First-principles data

interstitial fluorine impurity just beneath the (111) face of rhodium, 5.3 F/nm² adlayer (3 per cell), weakest-bound atom placed in its most stable position 2.15 to 4.3 Å beneath the surface, all others adsorbed by rev-vdW-DF2 (remark: this method missed its lab check on pure metals; a host atom moved far off its site; metastable, as a structure with a displaced host atom lies lower) -> energy relative to F on the surface 4.69 eV